HSE06@PBE predicts that Li2TaNbO6 (space group R-3) (+4.5% shear strain between [11-20] and [1-100]) has a calculated bandgap of 4.7 eV. PBE predicts that an isolated sheet of MoReS4 (in-plane strain: -0.8%, biaxial) (remark: doubtful: the average over energy may be far from the value at the Fermi level itself, and can even change the other way) has an electronic density of states near the Fermi level (within about 0.2 eV) of 0.517 states/eV per atom. PBE gives Al3Ga3WO12 (space group R3) a calculated bandgap of 3.0 eV. PBE gives HfTaCN (space group No. 123) a volumetric mass density of 13.89 g cm⁻³, a nearest-neighbor distance averaged over all atoms of 2.252 angstrom, a lattice parameter along the a axis of 3.185 angstrom, a c-axis length of 4.540 angstrom and a ⟨dNN⟩ (Ta site, 6-fold coordination) of 2.258 angstrom.